SiOCH, modeled as methylated amorphous SiO2 with 2.8 Si-CH3 and 1.4 OH per nm², reaction Ru(tmm)(CO)3 → Ru(tmm)(CO)2* + CO (Ru(tmm)(CO)3 = tricarbonyl(trimethylenemethane)ruthenium) at a full inhibitor layer of (dimethylamino)trimethylsilane (bound by SiMe3(NMe2) + H* → SiC3H9* + C2H7N; 0.7 per nm²), 10 Pa gas pressure, 1.45 nm² cell by transition-state theory on ωB97M-V//r2SCAN+rVV10 (remark: not checked against measurements; one patch of a glass that a learned potential made; the slab may have a lower form; with estimated vibrations) -> log10 of the net rate per site in s⁻¹, ignoring competing reactions (150 °C) -13.9, log10 of the net rate per site in s⁻¹, ignoring competing reactions (250 °C) -11.3, log10 of the net rate per site in s⁻¹, ignoring competing reactions (350 °C) -9.6
clean Ru(0001) surface, reaction C4H10O3P* + H2 → BuPO3H2 + H* at a full inhibitor layer of butylphosphonic acid (bound by BuPO3H2 → PC4H10O3* + ½ H2; 5.7 per nm²), 10 Pa gas pressure, 1.57 nm² cell by transition-state theory on optB88-vdW//r2SCAN+rVV10 (remark: r2SCAN+rVV10 missed its lab check on layers' densities and losses; includes a rearrangement of the surface; other bonds change too) -> log10 of the net rate per site in s⁻¹, ignoring competing reactions (150 °C) -7.7, log10 of the net rate per site in s⁻¹, ignoring competing reactions (250 °C) -5.8, log10 of the net rate per site in s⁻¹, ignoring competing reactions (350 °C) -4.6, log10 of the net rate per site in s⁻¹, ignoring competing reactions (450 °C) -3.7
amorphous HfO2 surface with an OH density of 6.7 nm⁻², reaction O-H* + Hf(OtBu)4 → O-Hf(OtBu)3* + tBuOH (Hf(OtBu)4 = tetrakis(tert-butoxo)hafnium) at a full inhibitor layer of ethanol (bound by EtOH + OH* → C2H5O* + H2O; 5.9 per nm²), 10 Pa gas pressure, 1.19 nm² cell by transition-state theory on optB88-vdW//r2SCAN+rVV10 (remark: not checked against measurements; a lower path may exist; crowded by its periodic images; from a constrained structure, not a true saddle; one patch of a glass that a learned potential made; the final products' energy is unknown; with estimated vibrations) -> log10 of the net rate per site in s⁻¹, ignoring competing reactions (150 °C) -60.4, log10 of the net rate per site in s⁻¹, ignoring competing reactions (250 °C) -50.4, log10 of the net rate per site in s⁻¹, ignoring competing reactions (350 °C) -43.6
β-Si3N4(0001) with 6.0 OH and 6.0 NH per nm², reaction O-H* + MoCp2H2 → O-MoH2(C5H5)* + CpH (MoCp2H2 = bis(cyclopentadienyl)dihydridomolybdenum), 1.50 nm² cell, gas at 10 Pa by transition-state theory on HSE06-D3(BJ)//r2SCAN+rVV10 (remark: r2SCAN+rVV10 missed its lab check on sticking probabilities; the slab has a lower form) -> log10 of the net rate per site in s⁻¹, ignoring competing reactions (150 °C) -12.0, log10 of the net rate per site in s⁻¹, ignoring competing reactions (250 °C) -9.9, log10 of the net rate per site in s⁻¹, ignoring competing reactions (350 °C) -8.5, log10 of the net rate per site in s⁻¹, ignoring competing reactions (450 °C) -7.5
clean W(110) surface, reaction CHO2* → CHO* + O* at a full inhibitor layer of HCOOH (bound by HCOOH → CHO2* + ½ H2; 7.4 per nm²), simulation cell cross-section 1.48 nm² by transition-state theory on r2SCAN+rVV10 (remark: this method missed its lab check on layers' densities and losses; a higher saddle may lie on the way; the loss may only thin the layer; the product can fall back, so it assumes a further step that takes 1 s; the products may lie far above their lowest places; with estimated vibrations) -> log10 of the net rate per site in s⁻¹, ignoring competing reactions (150 °C) -18.8, log10 of the net rate per site in s⁻¹, ignoring competing reactions (250 °C) -15.3, log10 of the net rate per site in s⁻¹, ignoring competing reactions (350 °C) -12.9, log10 of the net rate per site in s⁻¹, ignoring competing reactions (450 °C) -11.2
amorphous Al2O3 surface with an OH density of 7.2 nm⁻², reaction O-H* + AlMe3 → O-AlMe2* + CH4 (AlMe3 = trimethylaluminium), 10 Pa gas pressure, 1.11 nm² cell by transition-state theory on ωB97M-V//r2SCAN+rVV10 (remark: r2SCAN+rVV10 missed its lab check on sticking probabilities; a lower path may exist; includes a surface proton's move; one patch of a glass that a learned potential made; the slab has a lower form) -> log10 of the net rate per site in s⁻¹, ignoring competing reactions (150 °C) 4.5, log10 of the net rate per site in s⁻¹, ignoring competing reactions (250 °C) 4.4, log10 of the net rate per site in s⁻¹, ignoring competing reactions (350 °C) 4.4, log10 of the net rate per site in s⁻¹, ignoring competing reactions (450 °C) 4.4
monoclinic ZrO2(-111), hydroxylated (4.5 bridging OH per nm²), reaction O-H* + Ru(tmm)(CO)3 → O-Ru(CO)3(tmm·H)* (Ru(tmm)(CO)3 = tricarbonyl(trimethylenemethane)ruthenium) at a full inhibitor layer of butanal (bound by butanal + H* → C4H9O*; 3.0 per nm²), less one molecule per cell,, 10 Pa gas pressure, 1.33 nm² cell by transition-state theory on optB88-vdW//r2SCAN+rVV10 (remark: not checked against measurements; from a constrained structure, not a true saddle; the product can fall back, so it assumes a further step that takes 1 s; the true top may be higher; with estimated vibrations) -> log10 of the net rate per site in s⁻¹, ignoring competing reactions (150 °C) -5.2, log10 of the net rate per site in s⁻¹, ignoring competing reactions (250 °C) -6.8, log10 of the net rate per site in s⁻¹, ignoring competing reactions (350 °C) -7.8
clean TiN(100), reaction Ru(EtCp)2 → C14H17Ru* + H* (by C-H scission, on the surface's metal atoms; Ru(EtCp)2 = bis(ethylcyclopentadienyl)ruthenium) at a full inhibitor layer of 3-hexyne (bound by hexyne → C6H9* + ½ H2; 2.8 per nm²), less one molecule per cell,, 10 Pa gas pressure, 1.78 nm² cell by transition-state theory on rev-vdW-DF2//r2SCAN+rVV10 (remark: not checked against measurements; assumes that the H is carried off; its electronic state is in doubt; with estimated vibrations) -> log10 of the net rate per site in s⁻¹, ignoring competing reactions (150 °C) -11.8, log10 of the net rate per site in s⁻¹, ignoring competing reactions (250 °C) -9.7, log10 of the net rate per site in s⁻¹, ignoring competing reactions (350 °C) -8.3